DFT results

[rev-vdW-DF2] α-cristobalite SiO2(101) surface with 4.9 single silanol groups per nm², band of the bend of OH bonded to Hf and Si (one mode per cell) at the reacting site before the step O-HfCl3* + H2O → O-HfCl2(OH)* + HCl (earlier: HfCl4 binds at O-H and loses Cl as HCl), computational cell 1.6 nm² in area (remark: not checked against measurements): integrated IR absorption intensity per cell, polarised along the surface normal = 110 km/mol